Relaxed structures from a DFT study of Si on As's site at the Ga core of the Lomer edge dislocation in GaAs (F-43m)

They can include metastable forms and reference structures, such as a clean host or a free molecule. Learned potentials proposed many of the starting structures, and made any amorphous part.

The defect in the dipole's cell (As279Ga280Si, charge -1), relaxed in r2SCAN:
560
Lattice="19.9079 -20.1493 -2.0116 19.9108 20.1493 1.9971 0 0 16.0337" pbc="T T T"
Ga 19.96 -18.001 -0.007
As 22.055 -16.57 -0.008
As 18.078 -16.513 -0.007
Ga 20.441 -12.25 -0.008
Ga 24.433 -12.287 -0.009
Ga 16.545 -12.142 -0.006
Ga 12.631 -11.978 -0.005
As 26.512 -10.886 -0.01
As 18.532 -10.755 -0.006
As 22.454 -10.813 -0.009
As 10.615 -10.674 -0.004
As 14.638 -10.679 -0.006
Ga 8.633 -6.673 -0.003
Ga 12.598 -6.672 -0.005
Ga 16.495 -6.561 -0.005
Ga 20.363 -6.473 -0.008
Ga 24.373 -6.468 -0.01
Ga 28.466 -6.382 -0.011
Ga 32.584 -6.382 -0.012
As 10.615 -5.362 -0.003
As 6.729 -5.22 -0.002
As 14.502 -5.221 -0.004
As 18.352 -5.034 -0.006
As 22.314 -5.025 -0.008
As 26.354 -4.976 -0.01
As 34.696 -4.976 -0.012
As 30.525 -4.856 -0.011
Ga 9.396 -1.223 -0.005
Ga 11.834 -1.224 -0.005
Ga 5.573 -0.81 -0.002
Ga 15.658 -0.81 -0.007
Ga 1.552 -0.737 0
Ga 19.679 -0.737 -0.007
Ga 23.721 -0.697 -0.009
Ga 37.33 -0.697 -0.013
Ga 27.815 -0.621 -0.01
Ga 33.236 -0.621 -0.012
As 19.56 -19.404 1.997
Ga 18.294 -15.096 1.996
Ga 22.263 -15.143 1.994
As 20.331 -13.675 1.996
As 24.351 -13.743 1.994
As 16.477 -13.52 1.998
Ga 18.529 -9.36 1.998
Ga 22.453 -9.367 1.995
Ga 26.498 -9.398 1.993
Ga 10.615 -9.33 2
Ga 14.626 -9.332 1.998
As 8.606 -8.016 2.001
As 12.624 -8.016 1.999
As 16.577 -7.932 1.998
As 20.469 -7.899 1.996
As 24.462 -7.928 1.994
As 28.511 -7.878 1.993
Ga 10.615 -4.026 2
Ga 6.849 -3.854 2.001
Ga 14.382 -3.854 1.999
Ga 18.15 -3.618 1.997
Ga 22.122 -3.593 1.995
Ga 26.216 -3.52 1.994
Ga 34.835 -3.52 1.992
Ga 30.526 -3.363 1.993
As 8.796 -2.506 2
As 12.435 -2.507 2
As 5.125 -2.206 2.003
As 16.105 -2.205 1.998
As 20.042 -2.145 1.997
As 24.054 -2.117 1.995
As 36.996 -2.117 1.991
As 28.22 -2.024 1.994
As 32.831 -2.024 1.992
Ga 8.322 1.952 2.002
Ga 12.913 1.953 1.996
Ga 4.083 2.107 2.004
Ga 17.15 2.107 1.997
Ga 21.181 2.148 1.996
Ga 25.124 2.206 1.996
Ga 35.928 2.207 1.99
Ga 28.791 2.681 1.993
Ga 32.26 2.68 1.992
Si 10.616 3.107 2
As 6.277 3.439 2.002
As 14.956 3.44 1.998
As 19.086 3.58 1.997
As 23.063 3.635 1.996
As 26.768 3.931 1.994
As 34.283 3.931 1.992
As 30.526 4.276 1.993
Ga 8.597 7.701 2.001
Ga 12.636 7.701 1.999
Ga 16.708 7.861 1.998
Ga 20.701 7.899 1.997
Ga 24.596 8.007 1.995
Ga 28.511 8.171 1.994
As 10.617 9.234 2
As 14.629 9.263 1.999
As 18.687 9.335 1.998
As 22.609 9.395 1.996
As 26.503 9.47 1.995
Ga 24.647 13.589 1.995
Ga 16.769 13.681 1.999
Ga 20.778 13.675 1.997
As 18.827 15.124 1.998
As 22.789 15.115 1.997
Ga 10.616 4.583 3.95
Ga 19.956 -18.003 4.001
As 22.049 -16.567 3.999
As 18.076 -16.513 4.001
Ga 20.441 -12.25 4
Ga 24.434 -12.288 3.996
Ga 16.545 -12.142 4.002
Ga 12.631 -11.978 4.003
As 26.511 -10.884 4
As 18.532 -10.755 4.002
As 22.454 -10.814 3.999
As 10.615 -10.674 4.004
As 14.638 -10.679 4.002
Ga 8.633 -6.672 4.005
Ga 12.598 -6.672 4.003
Ga 16.495 -6.561 4.002
Ga 20.363 -6.473 4
Ga 24.373 -6.468 3.998
Ga 28.467 -6.381 3.997
Ga 32.584 -6.382 3.996
As 10.615 -5.361 4.003
As 6.729 -5.22 4.004
As 14.502 -5.221 4.002
As 18.352 -5.034 4
As 22.314 -5.025 4
As 26.354 -4.975 3.998
As 34.696 -4.976 3.996
As 30.525 -4.856 3.997
Ga 9.396 -1.222 4.005
Ga 11.835 -1.222 4.005
Ga 5.573 -0.811 4.008
Ga 15.657 -0.81 4.003
Ga 1.553 -0.737 4.007
Ga 19.679 -0.737 4
Ga 23.721 -0.697 3.999
Ga 37.33 -0.696 3.995
Ga 27.815 -0.621 3.998
Ga 33.236 -0.621 3.996
As 7.747 0.542 3.982
As 13.483 0.543 3.978
As 3.685 0.696 4.005
As 17.545 0.697 3.998
As 21.58 0.745 4
As 25.619 0.817 4
As 35.433 0.818 3.994
As 29.281 1.342 3.998
As 31.77 1.343 3.997
Ga 6.413 4.903 3.992
Ga 14.819 4.903 3.988
Ga 18.878 5.007 3.999
Ga 22.847 5.053 4
Ga 26.678 5.305 3.998
Ga 34.373 5.305 3.996
Ga 30.526 5.577 3.997
As 8.589 6.207 4.01
As 12.643 6.207 4.008
As 16.789 6.406 4.001
As 20.81 6.474 4.001
As 24.663 6.629 3.999
As 28.516 6.836 3.998
As 32.536 6.836 3.996
Ga 10.617 10.738 4.002
Ga 14.644 10.752 4.002
Ga 18.689 10.781 4.002
Ga 22.613 10.79 4
Ga 26.515 10.817 3.999
As 16.68 12.22 4.003
As 24.564 12.218 3.999
As 12.63 12.271 4.004
As 20.672 12.25 4.001
Ga 22.992 16.531 4.001
Ga 19.02 16.557 4.002
As 21.099 18.005 4.001
As 19.558 -19.404 6.005
Ga 18.294 -15.096 6.005
Ga 22.262 -15.143 6.003
As 20.331 -13.674 6.005
As 24.35 -13.74 6.003
As 16.477 -13.52 6.007
Ga 18.529 -9.36 6.006
Ga 22.453 -9.368 6.003
Ga 26.498 -9.396 6.002
Ga 10.615 -9.33 6.008
Ga 14.626 -9.332 6.006
As 8.606 -8.016 6.009
As 12.624 -8.016 6.007
As 16.577 -7.932 6.006
As 20.47 -7.899 6.004
As 24.462 -7.928 6.003
As 28.511 -7.877 6.002
Ga 10.615 -4.028 6.007
Ga 6.847 -3.859 6.009
Ga 14.384 -3.859 6.007
Ga 18.153 -3.621 6.005
Ga 22.123 -3.593 6.004
Ga 26.217 -3.52 6.002
Ga 34.835 -3.52 6
Ga 30.526 -3.362 6.001
As 8.794 -2.51 6.005
As 12.437 -2.511 6.005
As 5.123 -2.211 6.008
As 16.108 -2.21 6.003
As 20.043 -2.145 6.004
As 24.054 -2.117 6.003
As 36.996 -2.117 5.999
As 28.22 -2.024 6.002
As 32.83 -2.024 6
Ga 8.196 1.9 5.999
Ga 13.035 1.9 5.995
Ga 4.065 2.099 6.009
Ga 17.167 2.1 6.002
Ga 21.184 2.147 6.004
Ga 25.125 2.206 6.004
Ga 35.927 2.206 5.999
Ga 28.791 2.681 6.002
Ga 32.26 2.681 6.001
As 10.615 3.109 6.011
As 6.249 3.464 6.005
As 14.982 3.464 6.001
As 19.091 3.583 6.004
As 23.064 3.636 6.005
As 26.768 3.931 6.002
As 34.283 3.931 6
As 30.526 4.277 6.001
Ga 8.597 7.71 6.001
Ga 12.637 7.71 6
Ga 16.708 7.861 6.003
Ga 20.701 7.899 6.004
Ga 24.596 8.007 6.003
Ga 28.511 8.171 6.002
As 10.617 9.238 6.008
As 14.631 9.266 6.009
As 18.687 9.335 6.006
As 22.609 9.395 6.004
As 26.503 9.47 6.003
Ga 24.647 13.589 6.003
Ga 16.769 13.681 6.007
Ga 20.778 13.675 6.005
As 18.827 15.124 6.006
As 22.789 15.115 6.004
Ga 19.955 -18.003 8.01
As 22.048 -16.566 8.009
As 18.076 -16.512 8.009
Ga 20.441 -12.25 8.009
Ga 24.433 -12.287 8.008
Ga 16.546 -12.142 8.011
Ga 12.631 -11.978 8.012
As 26.512 -10.885 8.007
As 18.532 -10.754 8.01
As 22.454 -10.813 8.008
As 10.615 -10.674 8.013
As 14.638 -10.679 8.011
Ga 8.633 -6.674 8.014
Ga 12.598 -6.673 8.011
Ga 16.496 -6.563 8.011
Ga 20.364 -6.475 8.009
Ga 24.373 -6.468 8.007
Ga 28.467 -6.381 8.006
Ga 32.584 -6.381 8.005
As 10.615 -5.362 8.012
As 6.728 -5.223 8.013
As 14.502 -5.223 8.011
As 18.353 -5.036 8.009
As 22.314 -5.025 8.008
As 26.354 -4.975 8.006
As 34.696 -4.976 8.004
As 30.525 -4.855 8.005
Ga 9.398 -1.239 8.012
Ga 11.833 -1.239 8.012
Ga 5.559 -0.822 8.015
Ga 15.671 -0.821 8.009
Ga 1.548 -0.74 8.016
Ga 19.683 -0.74 8.009
Ga 23.722 -0.698 8.008
Ga 37.329 -0.697 8.003
Ga 27.816 -0.621 8.006
Ga 33.236 -0.621 8.005
As 7.75 0.528 8.012
As 13.48 0.529 8.007
As 3.681 0.695 8.015
As 17.549 0.696 8.008
As 21.581 0.745 8.008
As 25.619 0.817 8.008
As 35.432 0.818 8.003
As 29.281 1.343 8.006
As 31.77 1.343 8.005
Ga 10.616 4.618 8.011
Ga 6.407 4.904 8.01
Ga 14.825 4.903 8.006
Ga 18.879 5.006 8.008
Ga 22.847 5.053 8.009
Ga 26.678 5.305 8.007
Ga 34.373 5.305 8.004
Ga 30.526 5.577 8.005
As 8.583 6.21 8.012
As 12.649 6.21 8.01
As 16.791 6.409 8.01
As 20.81 6.475 8.009
As 24.663 6.629 8.007
As 28.516 6.836 8.006
As 32.536 6.836 8.005
Ga 10.617 10.74 8.011
Ga 14.645 10.753 8.011
Ga 18.689 10.781 8.01
Ga 22.613 10.79 8.008
Ga 26.515 10.817 8.007
As 16.68 12.221 8.012
As 24.564 12.217 8.007
As 12.631 12.272 8.012
As 20.672 12.25 8.009
Ga 22.988 16.528 8.009
Ga 19.019 16.556 8.01
As 21.098 18.004 8.008
As 19.558 -19.404 10.014
Ga 18.294 -15.096 10.014
Ga 22.262 -15.143 10.014
As 20.331 -13.674 10.013
As 24.35 -13.74 10.013
As 16.477 -13.52 10.015
Ga 18.529 -9.36 10.015
Ga 22.454 -9.368 10.012
Ga 26.498 -9.396 10.011
Ga 10.615 -9.331 10.017
Ga 14.626 -9.332 10.015
As 8.606 -8.017 10.018
As 12.624 -8.016 10.016
As 16.578 -7.933 10.015
As 20.47 -7.899 10.013
As 24.462 -7.928 10.011
As 28.511 -7.877 10.01
Ga 10.615 -4.031 10.017
Ga 6.846 -3.862 10.018
Ga 14.385 -3.862 10.016
Ga 18.156 -3.623 10.014
Ga 22.124 -3.594 10.012
Ga 26.217 -3.52 10.011
Ga 34.834 -3.521 10.009
Ga 30.526 -3.363 10.01
As 8.793 -2.513 10.017
As 12.438 -2.515 10.017
As 5.122 -2.213 10.02
As 16.108 -2.213 10.014
As 20.044 -2.146 10.013
As 24.055 -2.117 10.012
As 36.995 -2.117 10.007
As 28.221 -2.024 10.011
As 32.83 -2.024 10.009
Ga 8.187 1.904 10.019
Ga 13.045 1.904 10.015
Ga 4.06 2.097 10.021
Ga 17.172 2.097 10.013
Ga 21.186 2.146 10.013
Ga 25.126 2.206 10.013
Ga 35.926 2.206 10.007
Ga 28.791 2.681 10.01
Ga 32.26 2.681 10.009
As 10.616 3.103 10.018
As 6.244 3.466 10.019
As 14.988 3.465 10.015
As 19.093 3.583 10.014
As 23.065 3.636 10.013
As 26.768 3.932 10.011
As 34.283 3.931 10.009
As 30.526 4.277 10.01
Ga 8.6 7.71 10.018
Ga 12.634 7.71 10.016
Ga 16.708 7.862 10.015
Ga 20.701 7.899 10.013
Ga 24.595 8.007 10.012
Ga 28.511 8.171 10.011
As 10.617 9.239 10.017
As 14.63 9.264 10.016
As 18.687 9.335 10.015
As 22.609 9.395 10.012
As 26.503 9.47 10.011
Ga 24.646 13.587 10.011
Ga 16.769 13.681 10.015
Ga 20.777 13.674 10.014
As 18.827 15.124 10.014
As 22.788 15.113 10.013
Ga 19.956 -18.002 12.019
As 22.049 -16.567 12.018
As 18.076 -16.513 12.018
Ga 20.441 -12.25 12.018
Ga 24.434 -12.288 12.019
Ga 16.545 -12.142 12.019
Ga 12.631 -11.978 12.02
As 26.511 -10.884 12.014
As 18.532 -10.755 12.019
As 22.454 -10.814 12.016
As 10.615 -10.674 12.021
As 14.638 -10.679 12.02
Ga 8.633 -6.674 12.022
Ga 12.598 -6.673 12.02
Ga 16.496 -6.563 12.02
Ga 20.364 -6.475 12.017
Ga 24.374 -6.469 12.015
Ga 28.467 -6.382 12.015
Ga 32.584 -6.382 12.014
As 10.615 -5.362 12.022
As 6.728 -5.223 12.023
As 14.503 -5.223 12.021
As 18.353 -5.036 12.018
As 22.315 -5.026 12.017
As 26.355 -4.976 12.015
As 34.696 -4.976 12.013
As 30.525 -4.856 12.014
Ga 9.398 -1.239 12.022
Ga 11.833 -1.239 12.022
Ga 5.559 -0.822 12.025
Ga 15.671 -0.822 12.02
Ga 1.548 -0.74 12.025
Ga 19.684 -0.74 12.018
Ga 23.722 -0.698 12.016
Ga 37.329 -0.697 12.012
Ga 27.815 -0.621 12.015
Ga 33.236 -0.621 12.013
As 7.75 0.528 12.026
As 13.48 0.529 12.022
As 3.681 0.695 12.026
As 17.549 0.696 12.019
As 21.581 0.745 12.017
As 25.619 0.817 12.017
As 35.432 0.818 12.011
As 29.281 1.343 12.015
As 31.77 1.343 12.013
Ga 10.617 4.619 12.025
Ga 6.407 4.904 12.028
Ga 14.825 4.903 12.024
Ga 18.879 5.006 12.019
Ga 22.847 5.053 12.018
Ga 26.678 5.305 12.015
Ga 34.373 5.305 12.013
Ga 30.526 5.577 12.014
As 8.584 6.21 12.024
As 12.649 6.21 12.023
As 16.791 6.409 12.02
As 20.81 6.475 12.018
As 24.663 6.629 12.016
As 28.516 6.836 12.015
As 32.536 6.837 12.013
Ga 10.617 10.74 12.023
Ga 14.645 10.754 12.02
Ga 18.689 10.78 12.019
Ga 22.612 10.789 12.017
Ga 26.515 10.816 12.016
As 16.68 12.221 12.019
As 20.671 12.25 12.018
As 24.564 12.217 12.016
As 12.631 12.272 12.02
Ga 22.986 16.525 12.018
Ga 19.018 16.555 12.019
As 21.097 18.003 12.018
As 19.56 -19.404 14.023
Ga 18.294 -15.096 14.022
Ga 22.263 -15.142 14.024
As 20.331 -13.675 14.022
As 24.351 -13.742 14.021
As 16.477 -13.52 14.024
Ga 18.529 -9.36 14.023
Ga 22.453 -9.368 14.021
Ga 26.498 -9.398 14.02
Ga 10.615 -9.33 14.026
Ga 14.626 -9.332 14.024
As 8.606 -8.016 14.027
As 12.624 -8.016 14.025
As 16.577 -7.932 14.024
As 20.469 -7.899 14.022
As 24.462 -7.929 14.02
As 28.511 -7.878 14.019
Ga 10.615 -4.028 14.027
Ga 6.847 -3.859 14.026
Ga 14.384 -3.859 14.025
Ga 18.153 -3.621 14.022
Ga 22.123 -3.594 14.021
Ga 26.217 -3.52 14.019
Ga 34.834 -3.52 14.017
Ga 30.526 -3.363 14.018
As 8.794 -2.51 14.028
As 12.437 -2.512 14.028
As 5.123 -2.21 14.032
As 16.108 -2.21 14.026
As 20.043 -2.145 14.023
As 24.054 -2.117 14.021
As 36.996 -2.117 14.016
As 28.22 -2.024 14.019
As 32.83 -2.024 14.017
Ga 8.196 1.899 14.037
Ga 13.035 1.901 14.033
Ga 4.066 2.099 14.032
Ga 17.167 2.1 14.025
Ga 21.184 2.147 14.022
Ga 25.125 2.206 14.021
Ga 35.927 2.206 14.016
Ga 28.791 2.681 14.019
Ga 32.26 2.681 14.018
As 10.616 3.11 14.025
As 6.249 3.464 14.032
As 14.982 3.464 14.029
As 19.091 3.583 14.023
As 23.064 3.636 14.022
As 26.768 3.931 14.019
As 34.283 3.931 14.017
As 30.526 4.277 14.018
Ga 8.597 7.71 14.034
Ga 12.638 7.711 14.033
Ga 16.708 7.861 14.026
Ga 20.701 7.899 14.022
Ga 24.596 8.007 14.02
Ga 28.511 8.171 14.019
As 10.617 9.238 14.026
As 14.631 9.266 14.023
As 18.687 9.335 14.024
As 22.609 9.395 14.021
As 26.503 9.47 14.02
Ga 24.646 13.587 14.02
Ga 16.768 13.68 14.024
Ga 20.777 13.674 14.023
As 18.827 15.124 14.023
As 22.788 15.113 14.022
As 13.482 0.542 16.049
As 3.685 0.696 16.036
As 17.546 0.697 16.029
As 21.58 0.745 16.026
As 25.619 0.817 16.025
As 35.433 0.818 16.02
As 29.281 1.342 16.023
As 31.77 1.343 16.022
Ga 6.413 4.903 16.046
Ga 14.819 4.904 16.042
Ga 18.878 5.007 16.029
Ga 22.847 5.053 16.026
Ga 26.678 5.305 16.024
Ga 34.373 5.305 16.021
Ga 30.526 5.577 16.023
As 8.588 6.208 16.025
As 12.642 6.207 16.023
As 16.789 6.406 16.029
As 20.81 6.475 16.027
As 24.663 6.629 16.024
As 28.516 6.836 16.024
As 32.536 6.836 16.022
Ga 10.617 10.738 16.032
Ga 14.644 10.751 16.029
Ga 18.689 10.781 16.028
Ga 22.613 10.79 16.025
Ga 26.515 10.817 16.024
As 16.68 12.22 16.028
As 24.564 12.217 16.025
As 12.63 12.271 16.029
As 20.672 12.25 16.027
Ga 22.989 16.528 16.026
Ga 19.019 16.556 16.027
As 21.098 18.004 16.027
As 7.748 0.542 16.055
Ga 10.615 4.585 16.086
